CO2 (space group Pa-3) / evGW0@PBEsol / computed smallest direct gap: 11.21 eV
Na2 S1 Se1 (space group P6₃mc, #186) / DSH / computed smallest direct gap: 2.548 eV
Mg3Sn3Se2Te4 (space group C2/m), +3% uniaxial strain along [001] / r²SCAN / computed smallest direct gap: 0.738 eV
In2GaBNP3 (space group P1), +2% biaxial strain in the (010) plane / GW (G0W0 from r²SCAN) / computed smallest direct gap: 0.671 eV